Calculated properties

Q: What does vdW-DF2 give for tetragonal Co2PtNi2Al5(110) surface (space group P4/mmm, tetragonal) (8.0 Å film) (remark: doubtful: it includes the strain energy of another functional's geometry)?
A: The surface energy per unit area is 1.16 J/m2.

Task: estimate the PET-OMAD-S (machine-learned potential) result for orthorhombic BeZnS2(100) surface (space group Pna21, orthorhombic) (6.2 Å film).
Answer: surface energy per unit area 0.53 J/m2